Calculated properties

According to HSE06, a (11-20)-oriented surface of rhombohedral intermetallic Mg3Hf2 (R-3m) (film thickness 9.5 Å) (remark: doubtful: it includes the strain energy of another functional's geometry) has a surface energy per unit area of 1.3 J/m^2.

According to HSE12s, a (0 0 1)-oriented surface of orthorhombic intermetallic Ir2RhAl8 (Immm) (film thickness 5.7 Å) (remark: doubtful: it includes the strain energy of another functional's geometry) has a surface energy per unit area of 1.9 J/m^2.

According to HSE06, the (110) surface of Zr3PtN (Cmcm) (12.8 Å film) (remark: doubtful: it includes the strain energy of another functional's geometry) has a surface energy per unit area of 2.1 J/m^2.

At the r²SCAN level, a (0001)-oriented surface of hexagonal intermetallic Ni3Fe (P6_3/mmc) (film thickness 6.0 Å) shows a surface energy per unit area of 2.2 J/m^2.

At the PET-OMat-S (machine-learned potential) level, a (10-11)-oriented surface of rhombohedral intermetallic Pt2NiIn4 (R-3m) (film thickness 10.9 Å) shows a surface energy per unit area of 0.7 J/m^2.

According to r²SCAN, a (1 0 0)-oriented surface of orthorhombic cesium palladium telluride Cs2PdTe2 (Immm) (film thickness 6.1 Å) has a surface energy per unit area of 0.5 J/m^2.

According to r²SCAN, a (1 0 0)-oriented surface of tetragonal RuRb2Cl4Br2 (I4/mmm) (film thickness 7.1 Å) (remark: doubtful: the reference from which the result counts may be unsound) has a surface energy per unit area of 0.1 J/m^2.

At the rMS-RPBEl level, the (11-20) surface of Sn2Ge3Se2Te3 (R3m) (8.3 Å film) (remark: doubtful: it includes the strain energy of another functional's geometry) shows a surface energy per unit area of 0.2 J/m^2.

At the r²SCAN level, a (1 1 0)-oriented surface of monoclinic intermetallic Hf2Co4Ga3 (C2/m) (film thickness 11.1 Å) shows a surface energy per unit area of 2.2 J/m^2.

According to LDA (VWN), a (1 1 0)-oriented surface of cubic intermetallic ZrAgZn2 (Fm-3m) (film thickness 11.3 Å) (remark: doubtful: it includes the strain energy of another functional's geometry) has a surface energy per unit area of 1.7 J/m^2.

According to rMS-RPBEl, the (100) surface of K2MgGeS4 (C2) (7.1 Å film) (remark: doubtful: it includes the strain energy of another functional's geometry) has a surface energy per unit area of 0.1 J/m^2.

At the WC level, the (001) surface of alpha-GaBr2 (Pnna) (15.0 Å film) (remark: doubtful: it includes the strain energy of another functional's geometry) shows a surface energy per unit area of 0.1 J/m^2.

At the WC level, a (1 1 0)-oriented surface of tetragonal intermetallic Ir3InAl2 (P4/mmm) (film thickness 10.5 Å) (remark: doubtful: it includes the strain energy of another functional's geometry) shows a surface energy per unit area of 2.0 J/m^2.

At the AM05 level, a (1 0 0)-oriented surface of tetragonal scandium hafnium germanide Sc2HfGe2 (P4/mbm) (film thickness 3.6 Å) (remark: doubtful: it includes the strain energy of another functional's geometry) shows a surface energy per unit area of 2.0 J/m^2.

At the r²SCAN+D3(BJ) level, a (0 0 1)-oriented surface of tetragonal intermetallic Ga2Al (P4/mmm) (film thickness 12.2 Å) shows a surface energy per unit area of 0.7 J/m^2.

At the PBEsol level, a (11-20)-oriented surface of rhombohedral Zn4SSe2Te (R3m) (film thickness 6.0 Å) shows a surface energy per unit area of 0.4 J/m^2.

According to r²SCAN, a (11-20)-oriented surface of trigonal strontium calcium nitride SrCa2N2 (P-3m1) (film thickness 5.9 Å) has a surface energy per unit area of 1.2 J/m^2.

At the r²SCAN+rVV10 level, a (11-20)-oriented surface of rhombohedral intermetallic LaNiCuGa (R3m) (film thickness 4.2 Å) shows a surface energy per unit area of 1.5 J/m^2.

At the vdW-DF-C09 level, a (1 0 1)-oriented surface of tetragonal WCaO4 (film thickness 14.2 Å) (remark: doubtful: it includes the strain energy of another functional's geometry) shows a surface energy per unit area of 0.9 J/m^2.

At the r²SCAN level, a (1 1 0)-oriented surface of tetragonal intermetallic TiTaNiAu (P4mm) (film thickness 9.0 Å) shows a surface energy per unit area of 2.1 J/m^2.

According to SevenNet-l3i5 (machine-learned potential), a (1 1 0)-oriented surface of tetragonal intermetallic MgZr4Zn (P4/mmm) (film thickness 6.6 Å) has a surface energy per unit area of 1.0 J/m^2.

At the HSE06 level, a (1 0 0)-oriented surface of tetragonal intermetallic Y2Zn2Al (P4/mbm) (film thickness 13.8 Å) (remark: doubtful: it includes the strain energy of another functional's geometry) shows a surface energy per unit area of 1.2 J/m^2.

According to HISS, the (100) surface of InCrO3 (Pnma) (10.7 Å film) (remark: not the ground state; doubtful: it includes the strain energy of another functional's geometry) has a surface energy per unit area of 1.7 J/m^2.

According to r²SCAN, the (10-10) surface of YbCd2 (P63/mmc) (15.4 Å film) has a surface energy per unit area of 0.8 J/m^2.